r²SCAN gives a Zn atom (bonded to 4 O at 1.94 to 2.12 Å) in amorphous InGaZnO4 with a low mass density of 4.75 g cm⁻³ (pristine, quenched model 5) (remark: such values missed their lab check; a learned potential made the glass) a ⁶⁷Zn NQCC (C_Q) of 23.9 MHz and a η (EFG) of 0.47.
rev-vdW-DF2//r2SCAN+rVV10 predicts that a full inhibitor layer of 1,2,4-triazole (bound by triazole → C2H3N3*) on bare Ru(0001) (1.57 nm² cell, 3.8 molecules per nm²) (remark: r2SCAN+rVV10 missed its lab check on layers' densities and losses) has a mean energy of reaction per molecule of -2.90 eV and an adsorption reaction energy of the weakest-bound molecule in the layer (negative = exothermic) of -2.91 eV.
PBEsol on r2SCAN geometries gives the model's only Hf atom bonded to five O in the monoclinic HfO2(010) in a stack of monoclinic HfO2(010) between W(110) electrodes (remark: atoms' shifts narrowly missed their lab check; one small model of the interface; the shift's zero is unsure by a few tenths of an eV; the frozen core made Hf's shifts 21% too large in test molecules) an initial-state Hf 4f binding-energy shift (relative to the mean line 3 to 5.5 Å from the metal in the monoclinic HfO2(010)) of -0.05 eV.
transition-state theory on ωB97M-V//r2SCAN+rVV10 predicts that the reaction O-H* + MoO2Br2 → O-MoOBr2(OH)* on amorphous HfO2 with 6.7 OH per nm² (1.19 nm² cell, gas at 10 Pa) (remark: r2SCAN+rVV10 missed its lab check on sticking probabilities; one patch of a glass that a learned potential made; the product can fall back, so it assumes a further step that takes 1 s) has a log10 of net reaction events per site per second at 150 °C, disregarding competing reactions of -4.7, a log10 of net reaction events per site per second at 250 °C, disregarding competing reactions of -3.7, a log10 of net reaction events per site per second at 350 °C, disregarding competing reactions of -3.1 and a log10 of net reaction events per site per second at 450 °C, disregarding competing reactions of -3.4.